Calculated properties

an In vacancy with added 2 H near the interface of amorphous HfO2 on amorphous In2O3, 0.8 Å into the amorphous In2O3 from interface 1 by TASK (remark: one site in one model; a metastable level in HSE06; the glass itself may hold the carrier; the same calculation in HSE06 missed its lab check) -> Et − Ev (0/-1), a-In2O3 0.15 eV